Calculated properties

Q: What does DFT (r2SCAN) give for the (001) surface of LaIrAl2 (Cmcm) (3.7 Å film)?
A: The computed E_gap is 0.00 eV.

Q: What does DFT-PBEsol give for the (100) orthorhombic SrAu2SnS4 surface (I222) (d_slab = 6.5 Å)?
A: The computed smallest valence-to-conduction band gap at the same k-point is 2.108 eV.